formula	space group	case	method	remark	result
Zr2Ti2NbN5	R3m	neutral antisite Nb on the Zr sublattice (site 2 of 2), supercell size: 40 atoms	r2SCAN+SOC	doubtful: the cells may differ in a second way, such as a distortion that only some of them made, so their differences needn't come from the stated change	electronic density of states near the Fermi level (within about 0.4 eV) 0.377 states/eV per atom
In4N2PSb	Amm2	Sb-site Ru, substitution level 1/4	r2SCAN+SOC	-	electronic density of states near the Fermi level (within about 0.4 eV) 0.183 states/eV per atom
Nb2Rh9Zn	P4/mmm	Nb-site Ti, Ti doping level: 25%	DFT-PBEsol	-	electronic density of states near the Fermi level (within about 0.4 eV) 0.865 states/eV per atom
Pt3Si	C2/m	Si-site As, substitution level 1/8	DFT-PBEsol	-	electronic density of states near the Fermi level (within about 0.4 eV) 0.341 states/eV per atom
Nb2Ir9Rh	P4/mmm	-	DFT-PBEsol	-	electronic density of states near the Fermi level (within about 0.4 eV) 0.792 states/eV per atom; Hill shear modulus 215.5 GPa; VRH-averaged elastic modulus E 536.1 GPa; second-order elastic constant C11 567.7 GPa; second-order elastic constant C12 239.2 GPa; second-order elastic constant C13 237.7 GPa
TaV5Rh2	P-4m2	Ta-site Mn, substitution level 1/4	SOGGA11	-	electronic density of states near the Fermi level (within about 0.4 eV) 1.019 states/eV per atom; spin polarization ratio near the Fermi energy 0.43 %; net μ_spin per cell 0.831 μ_B; largest local spin magnetic moment μ_spin 0.943 μ_B
Zr2CrIr2CuAl2	P-4m2	Pt substituting for Ir (site 2 of 2), 1 in 8	BEEF-vdW	-	electronic density of states near the Fermi level (within about 0.4 eV) 0.522 states/eV per atom; spin polarization ratio near the Fermi energy -17.25 %; net μ_spin per cell 8.972 μ_B; largest local spin magnetic moment μ_spin 2.605 μ_B
Ca2Cu3Zn	P63/mmc	-	hybrid DFT (HSE06)	-	electronic density of states near the Fermi level (within about 0.4 eV) 0.431 states/eV per atom
yttrium hexaboride (YB6)	Pm-3m	Y-site Au, substitution level 1/4	DFT (r2SCAN)	-	electronic density of states near the Fermi level (within about 0.4 eV) 0.120 states/eV per atom
CaRh2O6	P-31m	-	OFR2	-	electronic density of states near the Fermi level (within about 0.4 eV) 0.558 states/eV per atom; spin polarization ratio near the Fermi energy -21.81 %; largest local spin magnetic moment μ_spin 0.927 μ_B
NbWTi2C4	R-3m	neutral W vacancy defect, supercell size: 32 atoms	AM05	-	electronic density of states near the Fermi level (within about 0.4 eV) 0.295 states/eV per atom
CoPt5	P-62m	Pt-site Al (next to 2 Co and 10 Pt), substitution level 1/30	DFT (r2SCAN)	-	electronic density of states near the Fermi level (within about 0.4 eV) 0.991 states/eV per atom; spin polarization ratio near the Fermi energy -32.62 %; largest local spin magnetic moment μ_spin 2.354 μ_B